Within DFT (LDA), a neutral Vac_{Sb} center in lithium scandium rhodium antimonide (LiScRhSb) (space group #216) (64-atom cell, from the pure elements) (remark: doubtful: it includes the strain energy of another functional's geometry) is found to have a formation energy of 4.7 eV.
F substituting for O (site 2 of 3) in HfTi3O8 (space group Immm) (1 in 32) was studied in optB88-vdW (remark: doubtful: it includes the strain energy of another functional's geometry), where its substitution energy equals -0.4 eV.